First-principles data

The point defect S(W)× in WTaS₄ in P3̄m1 (48-atom cell) was studied in PBE+D3(BJ), where its average DOS within approximately ±0.4 eV of the Fermi level equals 0.413 states/eV per atom.
The point defect Liᵢ× in Ge₂Si₃C₃Sn₂ in P3m1 (30-atom cell) was studied in r²SCAN+rVV10, where its average DOS within approximately ±0.4 eV of the Fermi level equals 0.126 states/eV per atom.
ordered PtGe₀.₅Si₀.₅ in P2₁/c was studied in DFT (LDA), where its average DOS within approximately ±0.4 eV of the Fermi level equals 0.268 states/eV per atom.
Hg substituting for Al (next to 6 Al and 8 Ru) in Ru2Al3 in I4/mmm (1 in 15) was studied in DFT-r2SCAN, where its average DOS within approximately ±0.4 eV of the Fermi level equals 0.280 states/eV per atom.
Within rSCAN, a neutral Ta vacancy (site 1 of 3) in Ta3Al5 in P4/mmm (32-atom cell) is found to have an average DOS within approximately ±0.4 eV of the Fermi level of 0.458 states/eV per atom.
Within DFT-PBEsol, the point defect Ga(Al) (14-fold site) in Ni₃CuAl₄ in R3̄m (25% Ga) is found to have an average DOS within approximately ±0.4 eV of the Fermi level of 0.334 states/eV per atom.
The point defect v(Mo)× (site 2 of 2) in ordered W₀.₂₅Mo₀.₇₅N in P3̄m1 (32-atom cell) was studied in DFT-PBE, where its average DOS within approximately ±0.4 eV of the Fermi level equals 0.383 states/eV per atom.
A neutral Ta vacancy (site 3 of 3) in ZrTa2C3 in P2/m (24-atom cell) was studied in DFT-r2SCAN, where its average DOS within approximately ±0.4 eV of the Fermi level equals 0.210 states/eV per atom.